{"compound": "baddeleyite-type HfO2", "system": "Lu–Ba complex (Lu_{Hf}–Ba_{Hf})", "method": "HSE06", "net spin magnetic moment ms at defect charge -3 [μB]": 0}